Simulation summary

GGA-PBEsol run on BeZn4Se2Te3 in Cm, at 3 GPa finished: low-frequency dielectric constant = 10.2